DFT results

DFT-HSE06 predicts that a substitutional C atom complexed with an interstitial H atom (C$_{\mathrm{Ge}}$–H$_{\mathrm{i}}$) in diamond-cubic germanium has a binding energy (positive if they attract) (C_Ge(0) + H_i(0) → C_Ge–H_i(0)) of 1.58 eV and a binding energy (positive if they attract) (C_Ge(0) + H_i(-1) → C_Ge–H_i(-1)) of 1.33 eV.